Computed values

| Crystal | System | Functional | Magnetic moment within the Mo's atomic spheres (at 188.15 fs) [μB] | Magnetic moment within the Mo's atomic spheres (at 261.13 fs) [μB] |
|---|---|---|---|---|
| (100) surface of molybdenum, initially bare, with 5.1 nitrogen atoms added per square nanometer | recoil ejection of Mo from the surface, kick along the outward normal to the Mo atom, which has 9 Mo-Mo and 2 Mo-N bonds to the surface and lies 0.44 Å below the highest atom, 0.79 nm² cell at 0 K, one trajectory after a recoil of 7.589 eV | r2SCAN molecular dynamics | 4.52 | 4.55 |